Simulation summary

## Bi2CuO4 (space group P4/ncc), Pt substituting for Bi, 1 in 8
HSEsol results
remark: not the ground state
net spin moment of the cell: 3 μB
largest spin moment on one atom: 0.651 μB

## AlRhIrW (space group I4/mmm)
r2SCAN+D3(BJ)-ATM results
energy of formation: -0.7 eV/atom

## BiBaLi (space group P6_3/mmc), (11-20) facet, d_slab = 12.4 Å
PBEsol results
surface energy: 0.7 J/m2

## TiNbMo2Al12 (space group I4/mmm)
r2SCAN results
lattice constant a: 5.378 Å
lattice constant c: 16.85 Å

## Sn2Ir2Ba (space group Cmme), Pt at the Ir position (4-fold site), 1-in-12 replacement
LDA results
remark: doubtful: it includes the strain energy of another functional's geometry
substitution energy: -0.6 eV

## WMo4Al2 (space group R3m)
PET-OMat-S (machine-learned potential) results
energy of formation: -0.1 eV/atom

## Cd2Zn6SeS5Te2 (space group Cm)
HSE06 results
density: 4.842 g/cm³
mean distance to the nearest neighbour: 2.435 Å
lattice constant a: 14.05 Å
lattice constant b: 8.173 Å
lattice constant c: 8.119 Å
β of the conventional cell: 125.2 °

## hunchunite (PbAu2), Bi at the Pb position, 12.5% Bi-doped
r2SCAN results
lattice constant a: 8.045 Å
mean distance from the doped site to its 16 nearest neighbours: 3.367 Å
change in volume per atom: 0.007 %